When Al_{C}–S_{C} in cubic diamond (carbon) (charge 0, spin 1/2, about Cs symmetry, nucleus: C with 3 C at 1.48 to 1.55 Å and 1 S at 1.71 Å, 1.71 Å from the atom with the most spin, mean of 2 alike) is calculated with DD-PBE0 on HSE06 geometries, the isotropic ¹³C hyperfine coupling a is 150 MHz, the axial ¹³C hyperfine coupling b (A∥ = a + 2b) is 19.2 MHz and the net spin on the atom (in its Voronoi cell) is 0.176 electrons.
We ran HSE06 hybrid DFT on Sc_{Si}–V_{C} in 4H-silicon carbide [P6_3mc] (4H polytype, charge 0, spin 1/2, on the hexagonal site of C and the quasi-cubic site of Si, about Cs symmetry, nucleus: C with 4 Si at 1.88 to 1.92 Å and 1 Sc at 2.91 Å, 1.88 Å from the atom with the most spin) and found that its isotropic ¹³C hyperfine coupling a is 37.3 MHz, its axial ¹³C hyperfine coupling b (A∥ = a + 2b) is 6.53 MHz, its net spin on the atom (in its Voronoi cell) is 0.069 electrons, its net s spin on the atom (in its PAW sphere) is 0.006 electrons and its net p spin on the atom (in its PAW sphere) is 0.033 electrons.